Computed values

We ran DFT-r2SCAN on a Zn atom (bonded to 4 O; to 5 O without the defect; 2.55 Å from the defect) at an O vacancy holding one H (charge -1; as H on metal; the missing O was bonded to 2 In and 1 Zn; nearest metals In at 1.6 Å, In at 1.8 Å, Zn at 2.2 Å, Zn at 2.6 Å and In at 3.4 Å) in low-density a-InGaZnO<sub>4</sub> (ρ = 5.24 g/cm³) (remark: not checked against measurements; a learned potential made the glass; metals trap two of the electrons, and in HSE06 such forms are almost never as stable as charge +1; without the cell's charged background, about 0.2 eV higher per unit of positive charge; with the core hole its sign may differ) and found that its Zn 1s binding energy shift without final-state effects, relative to the Zn average in the defect-free film is -0.14 eV and its Zn 1s binding energy shift without final-state effects, relative to the same atom in the absence of the defect is 0.41 eV.

When a Zn atom (bonded to 4 O; 3.16 Å from the defect) at interstitial H (charge -1; as a hydroxyl; nearest metals Zn at 2.4 Å, In at 2.7 Å, In at 2.8 Å, Ga at 2.8 Å and Ga at 3.0 Å) in a-In–Ga–Zn–O with cation ratio In:Ga:Zn = 1:3:2 is calculated with DFT-r2SCAN (remark: not checked against measurements; a learned potential made the glass; it may ionize in a larger cell; metals trap two of the electrons, and in HSE06 such forms are almost never as stable as charge +1; without the cell's charged background, about 0.2 eV higher per unit of positive charge; with the core hole its sign may differ), the Zn 1s binding energy shift without final-state effects, relative to the Zn average in the defect-free film is -0.04 eV and the Zn 1s binding energy shift without final-state effects, relative to the same atom in the absence of the defect is -0.04 eV.

We ran DFT-r2SCAN on a Zn atom (bonded to 3 O and 1 H; to 4 O without the defect; 1.79 Å from the defect) at an O vacancy holding one H (charge +1; as H on metal; the missing O was bonded to 1 In and 3 Zn; nearest metals Zn at 1.9 Å, Zn at 2.0 Å, In at 2.3 Å, Zn at 2.4 Å and Zn at 3.1 Å) in a-In-Zn-O (cation ratio In:Zn = 1:3) (remark: not checked against measurements; a learned potential made the glass; without the cell's charged background, about 0.2 eV higher per unit of positive charge; with the core hole its sign may differ) and found that its Zn 1s binding energy shift without final-state effects, relative to the Zn average in the defect-free film is 0.87 eV and its Zn 1s binding energy shift without final-state effects, relative to the same atom in the absence of the defect is 0.78 eV.

When a Zn atom (bonded to 4 O; 3.22 Å from the defect) at an O vacancy (charge +2; the missing O was bonded to 4 Zn; nearest metals Zn at 1.9 Å, Zn at 2.0 Å, Zn at 2.1 Å, Zn at 2.5 Å and Zn at 2.9 Å) in a-In-Zn-O (cation ratio In:Zn = 1:5) is calculated with DFT-r2SCAN (remark: not checked against measurements; a learned potential made the glass; without the cell's charged background, about 0.2 eV higher per unit of positive charge; with the core hole its sign may differ), the Zn 1s binding energy shift without final-state effects, relative to the Zn average in the defect-free film is 0.09 eV and the Zn 1s binding energy shift without final-state effects, relative to the same atom in the absence of the defect is 0.01 eV.